Task: estimate the AM05 result for AlCu [P6/mmm, no. 191] (+1.2% uniaxial strain parallel to [1-100]).
Answer: DOS near E_F (about ±0.2 eV) 0.306 states/eV per atom, strain energy per atom 0.750 meV atom⁻¹ and longitudinal stress in uniaxial tension (+) or compression (−) 1.520 GPa

Task: estimate the MACE-MPA-0 (machine-learned potential) result for Sc6Al2O [Fm-3m].
Answer: mean atomic volume 19.3 Å^3/atom

Q: What does r2SCAN+SOC give for PbSn2ZnTe4 [C2/m, no. 12] (remark: doubtful: it includes the strain energy of another functional's geometry)?
A: The ΔH_f is -0.25 eV/atom.

Q: What does PBEsol give for LiCuIn2Se4 [I-42m] (remark: doubtful: the gap is so narrow that the bands may be inverted)?
A: The CBM effective mass is 0.06 m0.

Q: What does PBEsol give for Mn2Bi [P4/nmm] (remark: not the ground state)?
A: The net magnetic moment μ is 1.66 μB per atom.

Task: estimate the r²SCAN result for Cu3Ir [I4/mmm, no. 139].
Answer: (ρλ)_ab 11.94 10⁻¹⁶ Ω m² and product of resistivity and electron mean free path along the c direction 23.66 10⁻¹⁶ Ω m²

Q: What does HSE03 give for CsLi2BiBr6 [R-3] (+1% biaxial strain in the (10-10) plane, other dimensions held)?
A: The calculated band gap is 4.02 eV.

Q: What does r²SCAN give for In6N3PAs2 [P31m, no. 157] (at 6 GPa)?
A: The lowest Γ-point phonon frequency excluding acoustic modes (imaginary reported as negative) is 45.83 cm⁻¹.

Q: What does rVV10 give for Ba2SnI6 [C2/m, no. 12]?
A: The calculated minimum direct band gap is 2.392 eV.

Task: estimate the PBEsol result for Sr2ZnO2Br2 [C2/m, no. 12] (+1% equibiaxial strain in (100)).
Answer: mean atomic volume 21.6 Å^3/atom

Task: estimate the rSCAN result for Sr4BaO5 [I4/mmm, no. 139].
Answer: hole effective mass m_h* harmonically averaged over directions 0.864 m0

Task: estimate the HISS result for TaPt2S3Te3 [Cm, no. 8].
Answer: calculated band gap 0.00 eV